* Ge3N4, thin (0001)-oriented layer, roughly 8 Å in thickness, outermost N sites occupied by As: DFT (PBE) average nearest-neighbor distance 1.848 Å, thickness d from the bottommost to the topmost atom 8.998 Å, substituent–host NN distance in the slab 2.489 Å
* Mn3Al(110) slab (Fm-3m, cubic), 8.1 Å thick layer: DFT (PBE) (remark: not the ground state; doubtful) average nearest-neighbor distance 2.420 Å, separation of the film's two opposite outermost atomic planes 6.442 Å, smallest interatomic separation 2.340 Å
* trigonal Y2O2S(11-20) slab, 5.6 Å thick layer: DFT (PBEsol) average nearest-neighbor distance 2.289 Å, separation of the film's two opposite outermost atomic planes 3.992 Å, smallest interatomic separation 2.129 Å
* Cs2HfS3(010) slab (P2_1/m, monoclinic), 5.8 Å thick layer: DFT (PBEsol) average nearest-neighbor distance 2.704 Å, separation of the film's two opposite outermost atomic planes 6.928 Å, smallest interatomic separation 2.316 Å
* Ga5P2As3(11-20) slab (R3m, rhombohedral), 7.9 Å thick layer: DFT (PBEsol) average nearest-neighbor distance 2.382 Å, separation of the film's two opposite outermost atomic planes 6.589 Å, smallest interatomic separation 2.320 Å
* Te11Se (C2), (001) surface, 17.7 Å film: DFT (PBEsol) average nearest-neighbor distance 2.865 Å, separation of the film's two opposite outermost atomic planes 15.82 Å, smallest interatomic separation 2.650 Å
* ZnSb2 (Pa-3), (001) surface, 9.8 Å film: DFT-LDA average nearest-neighbor distance 2.645 Å, separation of the film's two opposite outermost atomic planes 7.664 Å, smallest interatomic separation 2.613 Å
* ZrTiN2I2 (Pmm2), sheet, 1 layer: PBE+D3(BJ) average nearest-neighbor distance 2.339 Å, thickness d from the bottommost to the topmost atom 6.068 Å, a-axis lattice constant 3.628 Å, lattice parameter b 4.015 Å
* NbRu2Ti(110) slab (Fm-3m, cubic), 6.6 Å thick layer: DFT (PBEsol) average nearest-neighbor distance 2.617 Å, separation of the film's two opposite outermost atomic planes 4.474 Å, smallest interatomic separation 2.549 Å
* low cristobalite (SiO2), (100) slab, 10.1 Å thick layer: DFT (PBEsol) average nearest-neighbor distance 1.585 Å, separation of the film's two opposite outermost atomic planes 8.899 Å, smallest interatomic separation 1.534 Å
* 1T'-MoTe2, atomically thin sheet, 1L nanosheet: PBE+D3(BJ) average nearest-neighbor distance 2.731 Å, thickness d from the bottommost to the topmost atom 4.140 Å, a-axis lattice constant 3.371 Å, lattice parameter b 6.353 Å
* MoCrAl(110) slab (I4mm, tetragonal), 6.5 Å thick layer: DFT (PBEsol) (remark: doubtful) average nearest-neighbor distance 2.480 Å, separation of the film's two opposite outermost atomic planes 4.657 Å, smallest interatomic separation 2.392 Å
* AgCuAl2O4(11-20) slab (P-6m2, hexagonal), 4.4 Å thick layer: DFT (PBE) average nearest-neighbor distance 1.853 Å, separation of the film's two opposite outermost atomic planes 3.118 Å, smallest interatomic separation 1.770 Å
* AlSnN2Br(100) slab (I-4m2, tetragonal), 3.7 Å thick layer: DFT (PBEsol) average nearest-neighbor distance 1.947 Å, separation of the film's two opposite outermost atomic planes 5.371 Å, smallest interatomic separation 1.750 Å
* CuPt-ordered InGaP2(11-20) slab (R3m, rhombohedral), 4.1 Å thick layer: DFT (PBE) average nearest-neighbor distance 2.369 Å, separation of the film's two opposite outermost atomic planes 2.667 Å, smallest interatomic separation 2.310 Å
* Mo(110) slab, 11.1 Å thick layer: DFT (PBEsol) average nearest-neighbor distance 2.636 Å, separation of the film's two opposite outermost atomic planes 8.651 Å, smallest interatomic separation 2.618 Å
* In2GaAs3(100) slab (I-4m2, tetragonal), 4.2 Å thick layer: DFT (PBEsol) average nearest-neighbor distance 2.510 Å, separation of the film's two opposite outermost atomic planes 3.080 Å, smallest interatomic separation 2.415 Å
* TaMnSi4(100) slab (C2/m, monoclinic), 15.6 Å thick layer: DFT (PBE) average nearest-neighbor distance 2.495 Å, separation of the film's two opposite outermost atomic planes 14.18 Å, smallest interatomic separation 2.391 Å
* AuBe (P213), (001) surface, 7.0 Å film: DFT (PBEsol) average nearest-neighbor distance 2.372 Å, separation of the film's two opposite outermost atomic planes 5.316 Å, smallest interatomic separation 2.348 Å
* HfTiSi2 (Pmc21), (010) surface, 10.3 Å film: DFT (PBE) average nearest-neighbor distance 2.516 Å, separation of the film's two opposite outermost atomic planes 9.335 Å, smallest interatomic separation 2.387 Å
* W2Ga5, thin (100)-oriented layer, roughly 14 Å in thickness, outermost Ga sites occupied by Ge: DFT (PBEsol) average nearest-neighbor distance 2.621 Å, thickness d from the bottommost to the topmost atom 13.13 Å, substituent–host NN distance in the slab 2.531 Å
* LiNbO3-type LiTaO3(11-20) slab, 7.7 Å thick layer: DFT (PBEsol) average nearest-neighbor distance 1.905 Å, separation of the film's two opposite outermost atomic planes 7.609 Å, smallest interatomic separation 1.794 Å
* AlBAsSb(11-20) slab (R3m, rhombohedral), 5.8 Å thick layer: DFT (PBE) average nearest-neighbor distance 2.214 Å, separation of the film's two opposite outermost atomic planes 4.508 Å, smallest interatomic separation 2.031 Å
* RuNiSi2(100) slab (Pmn2_1, orthorhombic), 7.5 Å thick layer: DFT (r2SCAN) average nearest-neighbor distance 2.299 Å, separation of the film's two opposite outermost atomic planes 5.925 Å, smallest interatomic separation 2.236 Å
* SmPd2Ga2(100) slab (I4/mmm, tetragonal), 4.1 Å thick layer: DFT-LDA average nearest-neighbor distance 2.555 Å, separation of the film's two opposite outermost atomic planes 2.600 Å, smallest interatomic separation 2.440 Å
* NiSnAs2(11-20) slab (R3m, rhombohedral), 6.0 Å thick layer: DFT (PBE) average nearest-neighbor distance 2.361 Å, separation of the film's two opposite outermost atomic planes 4.882 Å, smallest interatomic separation 2.206 Å
* rocksalt InN(001) slab (Fm-3m, cubic), 9.4 Å thick layer: DFT (PBE) average nearest-neighbor distance 2.331 Å, separation of the film's two opposite outermost atomic planes 7.026 Å, smallest interatomic separation 2.330 Å
* TaSnS2Se2 (Pm, monoclinic), atomically thin sheet, 1L nanosheet: r2SCAN+D3(BJ) average nearest-neighbor distance 2.523 Å, thickness d from the bottommost to the topmost atom 2.980 Å, a-axis lattice constant 3.624 Å, lattice parameter b 6.643 Å
* Nb3Mo4(100) slab (C2/m, monoclinic), 10.1 Å thick layer: DFT (PBE) average nearest-neighbor distance 2.678 Å, separation of the film's two opposite outermost atomic planes 8.904 Å, smallest interatomic separation 2.615 Å
* GaP(110) slab, 7.7 Å thick layer: DFT (PBEsol) average nearest-neighbor distance 2.333 Å, separation of the film's two opposite outermost atomic planes 6.215 Å, smallest interatomic separation 2.321 Å
* Ca2Cu(010) slab (Pnma, orthorhombic), 6.2 Å thick layer: DFT (PBEsol) average nearest-neighbor distance 2.765 Å, separation of the film's two opposite outermost atomic planes 4.229 Å, smallest interatomic separation 2.443 Å
* HfMoSi(001) slab (Pnma, orthorhombic), 16.3 Å thick layer: DFT (PBEsol) average nearest-neighbor distance 2.567 Å, separation of the film's two opposite outermost atomic planes 14.62 Å, smallest interatomic separation 2.473 Å